formula; method; remark; electronic energy change of the reaction, ΔE [eV]; reaction free energy ΔG(T = 200 °C, pi = 1 bar for each gas) [eV]; reaction free energy ΔG(T = 300 °C, pi = 1 bar for each gas) [eV]; reaction free energy ΔG(T = 400 °C, pi = 1 bar for each gas) [eV]
the reaction MoO2Cl2(g) + H2(g) → Mo(s) + O2(g) + 2 HCl(g); rev-vdW-DF2; this method missed its lab check, putting depositions too far uphill; 5.36; 4.70; 4.57; 4.43